Hf4SnS10 [C2/m] by r2SCAN+D3(BJ) => ΔHf -1.6 eV atom⁻¹
K2BaCd2Te4 [P-1], Cu-on-Cd substitution, 1-in-6 replacement by hybrid DFT (HSE06) => theoretical maximum bandgap in the neighbourhood of the Fermi energy 1.954 eV, theoretical E_gap (HOMO-LUMO) 0.000 eV
YPd3Se4 [Pm-3n], neutral O interstitial, 32-atom cell, from the pure elements by MACE-MPA-0 (machine-learned potential) => energy of formation 1.3 eV
CuHgInTe3 [Cm], neutral Cu-on-Te antisite (next to 1 Cu, 1 Hg and 2 In), 36-atom cell, from the pure elements by PET-OMAD-S (machine-learned potential) => energy of formation 2.6 eV
Co2PdNi [P-6m2], (11-20) surface, d_slab = 5.1 Å by hybrid DFT (HSE06) (remark: doubtful: it includes the strain energy of another functional's geometry) => surface energy γ 1.4 J m-2
WPt12 [Im-3] by AM05 => density of states within about 0.4 eV of the Fermi energy 1.112 states/eV per atom
CsNa2As [Pmmn], neutral vacancy on the As sublattice, 32-atom supercell, elemental reference states by hybrid DFT (HSE06) (remark: doubtful: it includes the strain energy of another functional's geometry) => energy of formation 2.9 eV
Ca2Pd3AgSb4 [C222], Li-on-Pd substitution (5-fold site), 1-in-9 replacement by DFT (r2SCAN) => energy of substitution 0.3 eV
Zr3Ti3Ge2P [P-62m], Mo substituting for Ti, 1 in 9 by DFT (r2SCAN) => cell parameter a 6.975 Å, c 3.730 Å, average distance from the dopant site to its 12 nearest neighbors 2.890 Å, volumetric strain based on volume per atom -0.386 %
YAuSi [P63/mmc], Sn-on-Si substitution, 1-in-8 replacement by hybrid DFT (HSE06) => density of states within about 0.4 eV of the Fermi energy 0.338 states/eV per atom
InSbSe [Pm], sheet, 2 layers by HSE06+D3 (remark: doubtful) => electron affinity (EA) 3.6 eV
Y2AgCu4Ga3 [P-4m2], neutral vacancy on the Y sublattice, calculated in a cell of 30 atoms by DFT-PBEsol => density of states within about 0.4 eV of the Fermi energy 0.518 states/eV per atom
Pb3SSe2 [C2/c] by SevenNet-l3i5 (machine-learned potential) => bulk elastic modulus 48 GPa
Ta4VN5 [P-6m2], neutral vanadium antisite on the Ta site (site 2 of 2), 40-atom supercell, elemental reference states by DFT (r2SCAN) => energy of formation 0.1 eV
Y4SeS3Te2 [C2] by DFT (r2SCAN) => volume 31 A^3/atom
InAsO4 [I41/amd], (100) surface, 10.3 Å film by GAM => electron affinity (EA) 5.6 eV
Ba2ScBiO6 [R-3], neutral interstitial Li atom, 30-atom supercell, elemental reference states by DFT-PBEsol => energy of formation 0.0 eV
ZrWMoN2 [Cc] by r2SCAN+SOC (remark: doubtful: it includes the strain energy of another functional's geometry) => ΔHf -0.7 eV atom⁻¹
Ca2BeN2 [I4/mmm], (100) surface, d_slab = 5.3 Å by hybrid DFT (HSE06) (remark: doubtful) => E_vac − EF 3.7 eV
MgY3Ir2RhZn2 [Amm2], (010) surface, d_slab = 18.5 Å by r2SCAN+SOC (remark: doubtful: it includes the strain energy of another functional's geometry) => surface energy γ 1.5 J m-2
Sr2Ir4AlGe3 [P-4m2], neutral vacancy on the Ir sublattice (site 1 of 3), 30-atom supercell, elemental reference states by DFT-PBEsol => energy of formation 1.6 eV
AlSeCl [P3m1] by HSE06+BSE => n_BSE(589 nm) 2.226
NaLi3C4N4 [Pm] by PET-OMat-S+D3(BJ) (machine-learned potential) => volume 18 A^3/atom
Sc3IrO6 [R-3] by DFT (r2SCAN) => theoretical maximum bandgap in the neighbourhood of the Fermi energy 2.505 eV, theoretical E_gap (HOMO-LUMO) 2.505 eV
strontium pyrotantalate [C2/m], Cl-on-O substitution (3-fold site), 1-in-21 replacement by DFT-PBEsol (remark: doubtful: differences from other cells or methods may come from unequal k-meshes, smearings or other settings) => maximum local spin moment 0.210 μ_B
K2CdSn [Cmcm], neutral vacancy on the Cd sublattice, calculated in a cell of 32 atoms by DFT (r2SCAN) => average nearest-neighbor outward relaxation at the defect site 0.303 Å, maximum host-atom displacement 0.303 Å
CoPd [P3m1] by DFT (r2SCAN) (remark: doubtful) => M_tot per cell 27.31 μ_B
scheelite-type CaMoO4 [I41/a], (001) surface, 8.5 Å film by DFT-PBEsol => electron affinity (EA) 4.1 eV
Y8PtSe3S4 [R-3m], neutral vacancy on the Y sublattice (next to 3 S and 3 Se), calculated in a cell of 64 atoms by DFT-PBEsol => density of states within about 0.4 eV of the Fermi energy 0.426 states/eV per atom
Fe2PdPtTe8 [C2/m] by TM => theoretical band gap 0.0 eV
SrPb2F6 [Immm], (110) surface, d_slab = 10.1 Å by DFT-PBEsol => surface energy γ 0.3 J m-2
Hf3Te2 [I4/mmm], S-on-Te substitution, with 25% sulfur by rVV10 => density of states within about 0.4 eV of the Fermi energy 0.545 states/eV per atom